Simulation summary

r2SCAN meta-GGA predicts that Ba$_3$Rh$_2$In$_4$ (C2/m, #12) has a number of electrons in occupied 5p states per In atom of 2.4 and a DOS-weighted average of E − E$_F$ over occupied In 5p states of -1.76 eV.
r2SCAN meta-GGA gives Y2IrPd (P4/mmm) a number of electrons in occupied 4d states per Y atom of 2.0, a DOS-weighted average of E − E$_F$ over occupied Y 4d states of -2.81 eV, a number of electrons in occupied 5d states per Ir atom of 8.0, a DOS-weighted average of E − E$_F$ over occupied Ir 5d states of -2.67 eV, a number of electrons in occupied 4d states per Pd atom of 9.3 and a DOS-weighted average of E − E$_F$ over occupied Pd 4d states of -3.46 eV.